Simulation summary

Formula	System	Theory	Remark	net Bader charge on the reacting Pd atom at the saddle point [e]	net Bader charge on the reacting S atom at the saddle point [e]	net Bader charge on the reacting F atom at the saddle point [e]
uncovered Pd(111) surface	etch step SF6(g) → F (on 1 Pd) + F (on 3 Pd) + SF4 (on 1 Pd), where the SF4 is held only through its F, with no bond from its S to the surface (SF6 breaking its S-F bond), surface unit cell of 1.05 nm²	r²SCAN+rVV10	r2SCAN+rVV10's magnetism here may be an artefact	0.16	3.10	-0.57